Compound	Space group	Case	Functional	Cleavage energy Ecl [J/m²]
ordered Hf0.5Zr0.5S2	P2/m	nanosheet, 2L	PET-OMAD-S+D3(BJ) (machine-learned potential)	0.71